DFT results

According to r2SCAN meta-GGA, CuAu-ordered AlGaN2 (P-4m2) has a shear modulus (VRH average) of 118.7 GPa, a Young's modulus (Voigt–Reuss–Hill average) of 297.5 GPa, a formation energy referenced to the F-43m phases of GaN and AlN of 0.991 meV atom⁻¹, a VRH Poisson's ratio of 0.254, a longitudinal sound velocity v_l (polycrystalline) of 8.706 km/s and a speed of sound (shear waves, polycrystal) of 5.001 km/s.

At the PET-OMat-S (machine-learned potential) level, SnSi5C6 (P3m1) shows a shear modulus (VRH average) of 156.5 GPa, a Young's modulus (Voigt–Reuss–Hill average) of 365.6 GPa, a second-order elastic constant C11 of 401.0 GPa, a second-order elastic constant C12 of 88.19 GPa, a second-order elastic constant C13 of 48.65 GPa and a second-order elastic constant C33 of 479.8 GPa.

According to GGA-PBE, zinc-blende SnSi has a shear modulus (VRH average) of 37.34 GPa, a Young's modulus (Voigt–Reuss–Hill average) of 91.47 GPa, a ΔE_mix vs. Fd-3m Si and Fd-3m Sn of 150.5 meV atom⁻¹, a VRH Poisson's ratio of 0.225, a longitudinal sound velocity v_l (polycrystalline) of 4.911 km/s and a speed of sound (shear waves, polycrystal) of 2.926 km/s.

According to PET-OMAD-S (machine-learned potential), Hf3CN2 (P-3m1) has a shear modulus (VRH average) of 164.8 GPa, a Young's modulus (Voigt–Reuss–Hill average) of 405.8 GPa, a second-order elastic constant C11 of 462.6 GPa, a second-order elastic constant C12 of 134.1 GPa, a second-order elastic constant C13 of 161.9 GPa and a second-order elastic constant C33 of 424.9 GPa.